First-principles data

Compound, Space group, Functional, Theoretical density [g/cc], Decomposition energy (negative if stable) [meV per atom]
Ti15TeO32, Fmm2, r2SCANh, 4.47, 43
TlVMoO6, P-1, DFT-PBEsol, 5.47, 8